Computed values

Co3Cu3S8 [No. 166] / PBEsol+DMFT / largest lasting moment of a d shell in the paramagnet 0.100 μB / largest instantaneous moment of a d shell 1.319 μB
TiCu3O4 [No. 8], (010)-oriented surface, 4.4 Å film / DFT (PBEsol) / surface energy 0.78 J/m²
8H-SiC [P63mc], Nb substituting for Si (site 2 of 4), 12.5% Nb / PBEsol+DMFT / largest lasting moment of a d shell in the paramagnet 0.169 μB / largest instantaneous moment of a d shell 1.637 μB
NbTe3 [Cmcm], sheet, 1 layer / rev-vdW-DF2 / work function 5.02 eV
Y8C3NS4 [No. 166], neutral missing S atom (v_{S}) (site 2 of 2), 32-atom cell, from the pure elements / SOGGA (remark: doubtful: it includes the strain energy of another functional's geometry) / defect formation energy 4.64 eV
NbMoCr2C2 [P4mm], (110) surface, 6.5 Å film / DFT (PBEsol) / work function 4.53 eV
Hf2VPt [No. 123], (110)-oriented surface, 6.9 Å film / BLYP (remark: doubtful) / work function 3.29 eV
SrPt5Sb [No. 2] / r2SCAN+SOC / density of states within about 0.4 eV of the Fermi level 0.615 states/eV per atom
NaAgGaAlO4 [I-4] / r2SCAN meta-GGA / energy of formation -2.10 eV per atom
In2Ga2SSe3 [Pm] / rev-vdW-DF2 / mean electron mass 0.10 electron masses
TaNb2 [I4/mmm], (001) surface, 19.7 Å film / r2SCAN meta-GGA / mean distance to the nearest neighbour 2.823 Å / distance between the film's outermost nuclei 17.87 Å / shortest distance between two atoms 2.758 Å
Ti8MoRh23 [P4/mmm] / r2SCAN meta-GGA / lattice constant a 7.703 Å / lattice constant c 7.581 Å